Calculated properties

HSE gives monoclinic SrCuScSe3 [P21/m, monoclinic] a theoretical energy band gap of 1.3 eV.

r²SCAN gives tetragonal CoIn3 [P42/mnm, tetragonal] a principal EFG component V_zz at the Co site of 1.63 ×10²¹ V/m², an EFG asymmetry parameter η at the Co site of 0.33, a magnitude of e²qQ/h at the Co site of 16.6 MHz and a highest Co NQR frequency of 3.51 MHz.

r²SCAN gives cubic EuSc2O4 [Fd-3m, cubic] an atomic volume of 14 Å^3/atom.

r²SCAN gives tetragonal Ra2ScO3Cl [P4/nmm, tetragonal] an atomic volume of 20 Å^3/atom.